{"compound": "zinc blende AsGa", "space_group": "F-43m, No. 216", "system": "hydrogen in an interstitial position neighboring boron substituting for gallium, charge 0, C3v symmetry, local vibrational mode: the 4th highest of 4", "method": "r2SCAN", "Δω_harm (H→D at the defect) [cm-1]": -16.7, "harmonic isotopic frequency ratio ω_H/ω_D (D substituted for the H atom of the defect)": 1.035, "Δω_harm (¹¹B→¹⁰B at defect B) [cm-1]": 20.7}